Simulation summary

crystal & functional & remark & net spin moment [μB per atom] \\
\hline
orthorhombic GdScO$_3$ & r2SCAN+D4 & in its own antiferromagnetic order & 0.00 \\